According to LDA + Landauer transport, Mn at the (10-12)[1-210] symmetric tilt grain boundary in hcp Ru (substituting for Ru, 5.84 solute atoms per nm²) (remark: the same calculation in r2SCAN missed its lab check on pure metals' clean boundaries; the functionals differ widely on the added resistance; what a magnetic solute adds depends strongly on the functional; the functionals differ on the solute's moment; may not be converged; its magnetic state is unsure) has a specific resistance of one spin channel alone (spin up) of 0.997 fΩ m² and a specific resistance of one spin channel alone (spin down) of 0.997 fΩ m². According to LDA + Landauer transport, Mn occupying Al sites at a symmetric tilt boundary in CsCl-type RuAl (Σ = 5, boundary plane (310), tilt axis [001]) (3.55 solute atoms per nm²) (remark: the same calculation in r2SCAN missed its lab check on pure metals' clean boundaries; what a magnetic solute adds depends strongly on the functional; may not be converged) has a specific resistance of one spin channel alone (spin up) of 4.36 fΩ m² and a specific resistance of one spin channel alone (spin down) of 4.43 fΩ m². At the LDA + Landauer transport level, the bcc Mo(110) / 28.5 O atoms per nm² / bcc Mo(110) junction (listed from the bottom up, close-packed rows parallel) (remark: the same calculation in r2SCAN missed its lab check on sharp joins of pure metals; an idealized interface; its magnetic state is unsure; a lower structure may exist) shows a specific resistance of one spin channel alone (spin up) of 11.5 fΩ m² and a specific resistance of one spin channel alone (spin down) of 11.5 fΩ m². At the PBEsol + Landauer transport level, Co substituting for Al at the Σ3 (112)[1-10] symmetric tilt grain boundary in CsCl-type NiAl (2.49 solute atoms per nm²) (remark: the same calculation in r2SCAN missed its lab check on pure metals' clean boundaries; the functionals differ widely on the added resistance; what a magnetic solute adds depends strongly on the functional; may not be converged) shows a specific resistance of one spin channel alone (spin up) of 0.731 fΩ m² and a specific resistance of one spin channel alone (spin down) of 1.22 fΩ m².